{"compound": "As1 In5 N1 P3", "space_group": "Imm2", "method": "DFT (r2SCAN)", "remark": "without LO-TO splitting", "top zone-centre optical mode [cm-1]": 400}